Computed values

| crystal | space group | system | theory | result |
|---|---|---|---|---|
| AlB2-type zirconium boride(0001) surface | P6/mmm, #191 | slab: large | the study of adsorption in BEEF-vdW (on RPBE's structures) | spread of the adsorption energy of OH over BEEF-vdW's ensemble 0.30 eV |
| CuNa$_{6}$Ge$_{2}$(0001) surface | R$\bar{3}$m, #166 | - | the study of adsorption in BEEF-vdW (on RPBE's structures) | spread of the adsorption energy of OH over BEEF-vdW's ensemble 0.40 eV; spread of the adsorption energy of OOH over BEEF-vdW's ensemble 0.56 eV; spread of the adsorption energy of OH less that of OOH over BEEF-vdW's ensemble 0.22 eV |
| A15 niobium-three-tin(110) surface | Pm$\bar{3}$n, #223 | slab: large | the study of adsorption in BEEF-vdW (on RPBE's structures) | spread of the adsorption energy of OH over BEEF-vdW's ensemble 0.20 eV |
| ZnCu$_{2}$Ni(111) surface | P4/mmm, #123 | - | the study of adsorption in BEEF-vdW (on RPBE's structures) | spread of the adsorption energy of OH over BEEF-vdW's ensemble 0.23 eV; spread of the adsorption energy of Cl over BEEF-vdW's ensemble 0.12 eV; spread of the adsorption energy of Cl less that of OH over BEEF-vdW's ensemble 0.18 eV |